{"formula": "3C-SiC", "sg": "F-43m", "case": "Si on C's site, net spin 1 μB at charge +1 and 0 μB at charge 0", "xc": "HISS", "mass-weighted displacement ΔQ between the charge states (+1/0) [amu^½ Å]": 0.77, "largest displacement of an atom between the charge states (+1/0) [Å]": 0.06}
{"formula": "o-HfO₂", "sg": "Pca2₁, #29", "case": "hafnium-site magnesium, μ_tot(q = -1) = 1 μB, μ_tot(q = -2) = 0 μB", "xc": "DD-r²SCAN", "remark": "one charge is never the lowest (negative U)", "mass-weighted displacement ΔQ between the charge states (-1/-2) [amu^½ Å]": 3.16, "largest displacement of an atom between the charge states (-1/-2) [Å]": 0.17}
{"formula": "diamond cubic Si", "sg": "Fd3̄m, #227", "case": "complex of a substitutional selenium dopant and a substitutional zinc dopant, μ_tot(q = +1) = 1 μB, μ_tot(q = 0) = 0 μB", "xc": "HSE06", "mass-weighted displacement ΔQ between the charge states (+1/0) [amu^½ Å]": 1.26, "largest displacement of an atom between the charge states (+1/0) [Å]": 0.07}